DFT results

C₆H₁₀S [C2/c]
functional: r²SCAN+rVV10
average vibrational frequency of the carbon atoms: 747 1/cm
average vibrational frequency of the hydrogen atoms: 1624 1/cm
average vibrational frequency of the sulfur atoms: 265 1/cm

RhMn₄S₈ [C2/m]
functional: r²SCAN
average vibrational frequency of the manganese atoms: 196 1/cm
average vibrational frequency of the rhodium atoms: 162 1/cm
average vibrational frequency of the sulfur atoms: 253 1/cm

Sr2CuF6 [Cmce]
functional: r²SCAN
average vibrational frequency of the strontium atoms: 149 1/cm
average vibrational frequency of the copper atoms: 217 1/cm
average vibrational frequency of the fluorine atoms: 268 1/cm

Ag₂Ba₂AsP [P-6m2]
functional: r²SCAN+rVV10
average vibrational frequency of the barium atoms: 87 1/cm
average vibrational frequency of the silver atoms: 94 1/cm
average vibrational frequency of the arsenic atoms: 137 1/cm
average vibrational frequency of the phosphorus atoms: 199 1/cm

NaKTe [Pnma]
functional: r²SCAN+rVV10
average vibrational frequency of the potassium atoms: 102 1/cm
average vibrational frequency of the sodium atoms: 152 1/cm
average vibrational frequency of the tellurium atoms: 75 1/cm

SnGd₂S₅ [Pbam]
functional: r²SCAN
average phonon frequency ⟨ω⟩: 191 1/cm
Debye characteristic temperature from the first moment of the phonon spectrum: 366 K
maximum phonon gap: 0 1/cm
ZPE: 35.4 meV atom⁻¹
c_V(298 K): 0.310 kJ/(kg K)

Al₃BC₃ [P6₃cm]
functional: r²SCAN
average vibrational frequency of the aluminum atoms: 369 1/cm
average vibrational frequency of the boron atoms: 703 1/cm
average vibrational frequency of the carbon atoms: 671 1/cm

SnMnSb₂O₈ [Cmmm]
functional: r²SCAN+U
average phonon frequency ⟨ω⟩: 377 1/cm
Debye characteristic temperature from the first moment of the phonon spectrum: 724 K
maximum phonon gap: 9 1/cm
ZPE: 70.2 meV atom⁻¹
c_V(298 K): 0.410 kJ/(kg K)

Sr2CrO4Cl [Pbcm]
functional: r²SCAN+U
average vibrational frequency of the strontium atoms: 132 1/cm
average vibrational frequency of the chromium atoms: 397 1/cm
average vibrational frequency of the chlorine atoms: 138 1/cm
average vibrational frequency of the oxygen atoms: 420 1/cm

WRb₂Cl₆ [C2/m]
functional: r²SCAN+U+rVV10
average vibrational frequency of the rubidium atoms: 63 1/cm
average vibrational frequency of the tungsten atoms: 132 1/cm
average vibrational frequency of the chlorine atoms: 170 1/cm

tetragonal BaO₂
functional: r²SCAN
average vibrational frequency of the barium atoms: 103 1/cm
average vibrational frequency of the oxygen atoms: 324 1/cm

AgNiF6 [R-3]
functional: r²SCAN+U
average vibrational frequency of the silver atoms: 186 1/cm
average vibrational frequency of the nickel atoms: 318 1/cm
average vibrational frequency of the fluorine atoms: 287 1/cm

FeOCl-type TiNBr
functional: r²SCAN+rVV10
average vibrational frequency of the titanium atoms: 277 1/cm
average vibrational frequency of the nitrogen atoms: 535 1/cm
average vibrational frequency of the bromine atoms: 121 1/cm

Pr4NS3Cl3 [P63mc]
functional: r²SCAN
average vibrational frequency of the praseodymium atoms: 113 1/cm
average vibrational frequency of the nitrogen atoms: 478 1/cm
average vibrational frequency of the sulfur atoms: 214 1/cm
average vibrational frequency of the chlorine atoms: 153 1/cm

In₃CuSb₂Te₂ [P-4m2]
functional: r²SCAN+rVV10
average phonon frequency ⟨ω⟩: 116 1/cm
Debye characteristic temperature from the first moment of the phonon spectrum: 223 K
maximum phonon gap: 0 1/cm
ZPE: 21.6 meV atom⁻¹
c_V(298 K): 0.213 kJ/(kg K)

beta-K₂Te₂ [P6₃/mmc]
functional: r²SCAN+rVV10
average vibrational frequency of the potassium atoms: 106 1/cm
average vibrational frequency of the tellurium atoms: 75 1/cm

AgGaTe2 [R3m]
functional: r²SCAN+rVV10
average phonon frequency ⟨ω⟩: 110 1/cm
Debye characteristic temperature from the first moment of the phonon spectrum: 210 K
maximum phonon gap: 49 1/cm
ZPE: 20.4 meV atom⁻¹
c_V(298 K): 0.224 kJ/(kg K)
experimental value: AgGaTe2 (chalcopyrite, I-42d): Debye temperature 212 K

C₁₀H₁₂FeN₆O₂PdS₄ [P-1]
functional: r²SCAN+rVV10
average vibrational frequency of the iron atoms: 192 1/cm
average vibrational frequency of the palladium atoms: 142 1/cm
average vibrational frequency of the carbon atoms: 773 1/cm
average vibrational frequency of the oxygen atoms: 473 1/cm
average vibrational frequency of the nitrogen atoms: 603 1/cm
average vibrational frequency of the hydrogen atoms: 1673 1/cm

Mn₂NiO₆ [P-31m]
functional: r²SCAN+U
average vibrational frequency of the nickel atoms: 215 1/cm
average vibrational frequency of the manganese atoms: 290 1/cm
average vibrational frequency of the oxygen atoms: 449 1/cm

HoTlSe₂ [R-3m]
functional: r²SCAN+rVV10
average vibrational frequency of the thallium atoms: 44 1/cm
average vibrational frequency of the holmium atoms: 102 1/cm
average vibrational frequency of the selenium atoms: 132 1/cm

PtNi₇ [Fm-3m]
functional: r²SCAN
average vibrational frequency of the nickel atoms: 201 1/cm
average vibrational frequency of the platinum atoms: 142 1/cm

Y2MnO4(AsO4) [I-4m2]
functional: r²SCAN+U
average vibrational frequency of the yttrium atoms: 187 1/cm
average vibrational frequency of the manganese atoms: 378 1/cm
average vibrational frequency of the arsenic atoms: 339 1/cm
average vibrational frequency of the oxygen atoms: 443 1/cm

CaAgInF6 [P42nm]
functional: r²SCAN
average vibrational frequency of the silver atoms: 85 1/cm
average vibrational frequency of the calcium atoms: 230 1/cm
average vibrational frequency of the indium atoms: 180 1/cm
average vibrational frequency of the fluorine atoms: 259 1/cm

TaLi₅O₅ [C2/c]
functional: r²SCAN
average vibrational frequency of the lithium atoms: 402 1/cm
average vibrational frequency of the tantalum atoms: 188 1/cm
average vibrational frequency of the oxygen atoms: 431 1/cm